Q: What does MACE-MPA-0 (machine-learned potential) give for ScZrPd4Ga2 (P-6m2)?
A: The K_0 is 126 GPa.

Task: estimate the PET-OMat-S (machine-learned potential) result for Zr2Cu3Ga (R-3m, #166).
Answer: K_0 116 GPa

Task: estimate the PET-OMAD-S (machine-learned potential) result for Sn2Si3Ge3 (Pm).
Answer: K_0 63 GPa

Q: What does r2SCAN+rVV10 give for CaGe3S4 (Pm, #6) (remark: doubtful: this method may have relaxed the cell to another structure than the given one)?
A: The K_0 is 45 GPa.

Q: What does DFT-PBEsol give for AgNiCu2 (Pmm2, #25)?
A: The K_0 is 163 GPa.

Q: What does PET-OMat-S (machine-learned potential) give for CaPtCuSi2 (I-4m2)?
A: The K_0 is 104 GPa.

Task: estimate the PET-MAD-S 1.6 (machine-learned potential) result for KGa2F7 (Cmmm, #65) (remark: doubtful: the cell is unstable against strain in DFT).
Answer: K_0 99 GPa

Task: estimate the DFT-PBEsol result for Mg2AuAlTe4 (I-42m, #121).
Answer: K_0 45 GPa

Task: estimate the HISS result for MnPdNi2 (P4/mmm, #123).
Answer: K_0 112 GPa

Q: What does DFT-PBEsol give for ordered Mg0.2Cd0.8Te (I-4, #82)?
A: The K_0 is 40 GPa.

Task: estimate the PET-OMat-S (machine-learned potential) result for Pt5Sn (C2/m) (remark: doubtful: it relaxed to a cell whose proportions differ from the given one's by over 8%).
Answer: K_0 191 GPa

Task: estimate the hybrid DFT (HSE06) result for Mg4ZnCdSe6 (C2/m).
Answer: K_0 68 GPa